Simulation summary

formula	case	functional	post-reaction bond distance R(P-Si) of the newly formed bond [Å]
Cl-covered Si(111)	reaction PH3(g) + Cl* → PH2* + HCl(g) (exchange with a surface group; the two bonds swap partners) at a surface Si atom, 1.15 nm² cell	r2SCAN+rVV10	2.27